Calculated properties

Compound; Space group; Functional; Result
monoclinic ordered RuGe0.5Si0.5; P2_1; PBEsol; "a 4.754 angstrom; b lattice parameter 4.762 angstrom; lattice constant c 4.769 angstrom; density 9.318 g cm⁻³; average distance from each atom to its closest neighbor 2.411 angstrom; lattice angle β of the conventional cell 90.95 °"
orthorhombic RuNbO4; F222; HSE03; largest atomic spin magnetic moment 0.632 μB